Calculated properties

HSE gives In2Cr3F8 (space group P-1) a computed band gap of 2.70 eV.